Calculations on an O atom (neighbours Ga at 1.87 Å (which has 4 O), Zn at 1.93 Å (4 O), In at 2.23 Å (6 O); 1.43 Å from the defect) at an O vacancy (charge +2; the missing O was bonded to 2 Ga and 1 Zn; nearest metals Zn at 2.0 Å, Ga at 2.3 Å, Ga at 2.6 Å, In at 3.0 Å and Ga at 3.7 Å) in a-InGaZnO (In:Ga:Zn = 1:4:1) with DFT (r2SCAN) (remark: such values missed their lab check; a learned potential made the glass; includes a lasting rearrangement of the glass) yield an electric quadrupole coupling constant C_Q of the O-17 nucleus of 5.43 MHz and a quadrupole asymmetry parameter η of 0.75.
Calculations on an O atom (bonded to 2 Ga and 1 Zn at 1.83 to 1.98 Å) in a-Ga-Zn-O (cation ratio Ga:Zn = 1:2) (defect-free, melt-quenched sample 4) with DFT (r2SCAN) (remark: such values missed their lab check; a learned potential made the glass) yield an electric quadrupole coupling constant C_Q of the O-17 nucleus of 5.76 MHz and a quadrupole asymmetry parameter η of 0.21.
Calculations on an O atom (bonded to 1 In and 2 Ga; 2.76 Å from the defect) at an O vacancy holding one H (charge -1; as H on metal; the missing O was bonded to 1 In and 2 Ga; nearest metals In at 1.7 Å, Ga at 1.9 Å, Ga at 2.4 Å, In at 3.2 Å and Ga at 3.4 Å) in a-In-Ga-O (cation ratio In:Ga = 2:1) with LAK on r²SCAN geometries (remark: such values missed their lab check; a learned potential made the glass; it may ionize in a larger cell; metals trap two of the electrons, and in HSE06 such forms are almost never as stable as charge +1) yield an electric quadrupole coupling constant C_Q of the O-17 nucleus of 5.04 MHz.
Calculations on an O atom (bonded to 2 Ga and 1 Zn at 1.84 to 2.07 Å) in amorphous In-Ga-Zn oxide (In:Ga:Zn = 2:3:1) (defect-free, quenched sample 7) with DFT (r2SCAN) (remark: such values missed their lab check; a learned potential made the glass) yield an electric quadrupole coupling constant C_Q of the O-17 nucleus of 5.87 MHz and a quadrupole asymmetry parameter η of 0.49.
Calculations on an O atom (bonded to 2 In and 2 Zn; 3.36 Å from the defect) at an O vacancy (charge 0; the missing O was bonded to 3 In and 1 Zn; nearest metals Zn at 1.7 Å, In at 2.0 Å, In at 2.2 Å, In at 2.8 Å and Zn at 3.0 Å) in a-InGaZnO (In:Ga:Zn = 5:1:3) with HSE06 on r²SCAN geometries (remark: such values missed their lab check; a learned potential made the glass; it may ionize in a larger cell; the sign means little, as η is near 1) yield an electric quadrupole coupling constant C_Q of the O-17 nucleus of 2.11 MHz.
Calculations on an O atom (bonded to 1 In and 2 Zn; 2.53 Å from the defect) at an O vacancy with one H 2.0 Å away (charge -1; as H on metal; the missing O was bonded to 1 In and 3 Zn; the metals nearest to the vacant site are In at 1.6 Å, Zn at 1.9 Å, Zn at 2.1 Å, Zn at 2.6 Å and Zn at 3.3 Å) in a-In-Zn-O (cation ratio In:Zn = 1:1) with HSE06 on r²SCAN geometries (remark: such values missed their lab check; a learned potential made the glass; it may ionize in a larger cell; metals trap two of the electrons, and in HSE06 such forms are almost never as stable as charge +1; the sign means little, as η is near 1) yield an electric quadrupole coupling constant C_Q of the O-17 nucleus of 4.80 MHz.
Calculations on an O atom (bonded to 3 Ga at 1.84 to 1.88 Å) in a-In-Ga-O (cation ratio In:Ga = 1:5) (defect-free, melt-quenched sample 5) with HSE06 on r²SCAN geometries (remark: such values missed their lab check; a learned potential made the glass) yield an electric quadrupole coupling constant C_Q of the O-17 nucleus of 4.86 MHz.
With DFT (r2SCAN), we obtain for an O atom (bonded to 3 Ga; 3.04 Å from the defect) at an O vacancy (charge 0; the missing O was bonded to 3 Ga; nearest metals Ga at 1.5 Å, Ga at 1.8 Å, Ga at 2.4 Å, Zn at 3.2 Å and Ga at 3.5 Å) in amorphous Ga-Zn oxide (Ga:Zn = 5:1) (remark: such values missed their lab check; a learned potential made the glass) an electric quadrupole coupling constant C_Q of the O-17 nucleus of 5.52 MHz and a quadrupole asymmetry parameter η of 0.27.
With DFT (r2SCAN), we obtain for an O atom (bonded to 3 In; 3.55 Å from the defect) at an O vacancy holding one H (charge -1; as H on metal; the missing O was bonded to 3 In; nearest metals In at 1.7 Å, In at 1.9 Å, In at 2.2 Å, In at 3.3 Å and In at 3.7 Å) in a-In-Zn-O (cation ratio In:Zn = 2:1) (remark: such values missed their lab check; a learned potential made the glass; it may ionize in a larger cell; metals trap two of the electrons, and in HSE06 such forms are almost never as stable as charge +1) an electric quadrupole coupling constant C_Q of the O-17 nucleus of 5.18 MHz and a quadrupole asymmetry parameter η of 0.77.
With HSE06 on r²SCAN geometries, we obtain for an O atom (bonded to 1 In, 1 Ga and 1 Zn; 3.15 Å from the defect) at interstitial H (charge -1; as a hydroxyl; nearest metals Zn at 2.4 Å, Zn at 2.5 Å, Ga at 2.9 Å, Ga at 3.2 Å and In at 3.3 Å) in a-InGaZnO (In:Ga:Zn = 3:1:2) (remark: such values missed their lab check; a learned potential made the glass; it may ionize in a larger cell; metals trap two of the electrons, and in HSE06 such forms are almost never as stable as charge +1; includes a lasting rearrangement of the glass) an electric quadrupole coupling constant C_Q of the O-17 nucleus of 5.48 MHz.
With DFT (r2SCAN), we obtain for an O atom (bonded to 3 In; 3.66 Å from the defect) at an O vacancy holding one H (charge +1; as H on metal; the missing O was bonded to 1 In and 3 Ga; nearest metals Ga at 1.9 Å, Ga at 1.9 Å, Ga at 2.2 Å, In at 2.3 Å and Ga at 3.4 Å) in a-In-Ga-O (cation ratio In:Ga = 1:2) (remark: such values missed their lab check; a learned potential made the glass) an electric quadrupole coupling constant C_Q of the O-17 nucleus of 4.42 MHz and a quadrupole asymmetry parameter η of 0.65.
Calculations on an O atom (bonded to 1 In and 2 Ga; 3.02 Å from the defect) at an O vacancy (charge +2; the missing O was bonded to 1 In, 1 Ga and 1 Zn; nearest metals In at 2.3 Å, Zn at 2.7 Å, Zn at 2.7 Å, Ga at 3.2 Å and Ga at 3.4 Å) in amorphous In-Ga-Zn oxide (In:Ga:Zn = 4:2:3) with HSE06 on r²SCAN geometries (remark: such values missed their lab check; a learned potential made the glass; includes a lasting rearrangement of the glass) yield an electric quadrupole coupling constant C_Q of the O-17 nucleus of 5.03 MHz.